Simulation summary

Q: What does r²SCAN give for Li2B3ON3 [Pm, #6]?
A: The density is 2.33 g/cm³ and the cohesive energy is 5.83 eV/atom.

Task: estimate the r2SCAN+U result for CaCuO2 [I41/amd, #141].
Answer: shear modulus 64 GPa and Young's modulus 167 GPa

Q: What does PBEsol give for MoPt2-type CrNi2 [Immm]?
A: The volume is 10.5 Å³/atom.

Q: What does r²SCAN give for MgNb3Fe8 [P3m1, #156]?
A: The shear modulus is 86 GPa and the Young's modulus is 214 GPa.

Task: estimate the r²SCAN result for the (112) surface plane of Pt2ThO4 [I41/a, #88] (remark: may be polar).
Answer: surface energy 1.30 J/m2

Q: What does r2SCAN+U give for the (111) surface plane of Sr3Fe4O9 [Im-3, #204]?
A: The ionization potential is 5.30 eV.

Task: estimate the HSE06 result for Au3AlO4 [P-1, #2].
Answer: calculated band gap 0.44 eV

Task: estimate the r2SCAN+rVV10 result for (O2)6Al12(F2)F46 [P-1, #2].
Answer: formation energy -2.63 eV/atom

Q: What does r²SCAN give for Ba3LaCuAs4 [P2/c, #13] (no spin)?
A: The formation energy is -1.23 eV/atom.

Q: What does G0W0 from r2SCAN give for aluminum phosphate [P21, #4]?
A: The least direct gap by G0W0 from r2SCAN is 9.58 eV and the excess of the least direct gap over the band gap by G0W0 from r2SCAN is 0.00 eV.

Q: What does r2SCAN+rVV10 give for ScSn3Bi5 [P3m1, #156]?
A: The formation energy is -0.10 eV/atom.

Q: What does r²SCAN give for CaMg5Bi3 [P2/m]?
A: The volume is 28.5 Å³/atom.